compound & symmetry & system & theory & result \\
\hline
(101) CoTa2 surface & I4/mcm & 9.5 Å film & DFT-PBEsol & density of states within about 0.2 eV of the Fermi level 1.046 states/eV per atom \\
FeCo & - & (110)-oriented film, about 8 Å thick, with Ga for the outermost Fe & DFT-PBEsol & density of states within about 0.2 eV of the Fermi level 0.619 states/eV per atom; spin polarisation near the Fermi level -16.23 %; largest spin moment on one atom 2.640 μB \\